{"compound": "monoclinic WVO4", "space_group": "P2_1/c", "method": "PBE", "volume [A^3/atom]": 11.0}
{"compound": "orthorhombic InGaAl3P5", "space_group": "Imm2", "method": "PET-MAD-S 1.6 (machine-learned potential)", "remark": "without LO-TO splitting", "highest Γ-point phonon frequency [cm⁻¹]": 467}